DFT results

Compound & Space group & System & Method & Remark & Binding energy (positive for attraction) [eV] \\
\hline
hexagonal ruthenium metal & P6$_3$/mmc & Cu-Cl pair (Cu on Ru's site and Cl off-centre on a vacant Ru site), cell with 96 lattice sites, actual separation 3.50 Å, nominal site separation 3.79 Å, 2 bridging host atoms, Cl 3-fold coordinated to Ru & RPBE on rescaled r2SCAN geometries & the same calculation in r2SCAN missed its lab check on indium's pairs in Cu and Ag; may include binding to the vacancy beside Cl & 0.016 \\